Si(111) with one H bonded to every outermost Si atom, etch step (*Si)SiCl3 → *SiCl + SiCl2(g) (SiCl2 leaving), surface unit cell of 1.15 nm² by transition-state theory on rev-vdW-DF2//r²SCAN+rVV10 (remark: r2SCAN+rVV10 missed its lab check on barriers) → log10(k/s⁻¹) for barrier crossing at 25 °C -14.9, log10(k/s⁻¹) for barrier crossing at 250 °C -2.8, log10(k/s⁻¹) for barrier crossing at 600 °C 3.6
La3Os in Pnma, r2SCAN structure, axes c < a < b by HSE → ρλ along the a axis at constant λ 33.7 ×10⁻¹⁶ Ω m², ρ₀λ product along b (constant mean free path approximation) 28.3 ×10⁻¹⁶ Ω m², ρ₀λ product along c (constant mean free path approximation) 42.7 ×10⁻¹⁶ Ω m², ρ×λ figure of merit (constant mean free path, from the isotropic average of the conductivity tensor) 33.9 ×10⁻¹⁶ Ω m²
gas-phase reaction WCl5 + HOSiH2OSiH2OH → W(OSiH2OSiH2OH)Cl4 + HCl, second reactant: a molecular model of a pair of neighbouring silanols; surface modeled: silica by ωB97M-V//ωB97X-D3(BJ) (remark: not checked against measurements; the new group bends back onto the metal, which a surface may not allow; strong spin-orbit coupling is left out) → ΔH of reaction at 298 K -91.0 kJ mol⁻¹, ΔG of reaction at 100 °C and 1 bar -68.6 kJ mol⁻¹, ΔG of reaction at 200 °C and 1 bar -63.5 kJ mol⁻¹, ΔG of reaction at 300 °C and 1 bar -58.5 kJ mol⁻¹, ΔG of reaction at 400 °C and 1 bar -53.8 kJ mol⁻¹
the reaction Ta((CH3)3CNH)(NH3)* → Ta(NH3)* + (CH3)3CNH* on N-terminated ε-TaN(10-11) by harmonic transition-state theory on r²SCAN+rVV10//rev-vdW-DF2 (remark: the same calculation in rev-vdW-DF2 missed its lab check on barriers) → log₁₀ of the forward rate constant kf (s⁻¹) at 200 °C 2.7, log₁₀ of the forward rate constant kf (s⁻¹) at 300 °C 4.5, log₁₀ of the forward rate constant kf (s⁻¹) at 400 °C 5.8, log10(k_rev/s⁻¹) at 300 °C, per site at unit coverages 4.9